Computed values

- AuGa2, (111) film, about 10 Å thick: DFT (PBEsol) lattice constant a 4.314 Å, mean distance to the nearest neighbour 2.622 Å
- Mg<sub>12</sub>B<sub>23</sub>C (C2/m), close pair: DFT (r2SCAN) shortest distance between the two C atoms 1.659 Å